Simulation summary

* Ge2HfO8Ti [C2/m], (010) biaxial strain, ε = +1%: PBEsol theoretical min. direct gap 1.410 eV
* VFeP2S6 [C2], +2% biaxial strain in the (001) plane, other dimensions held: HSE06 theoretical E_gap 2.34 eV
* TaVCSi [R3m], at 15 GPa: PBE cell volume per atom 12.1 Å³/atom
* Pt3Bi2 [P-3m1]: PET-OMAD-S (machine-learned potential) wavenumber of the lowest-lying optical phonon at the Brillouin zone centre (negative if imaginary) 58.38 cm-1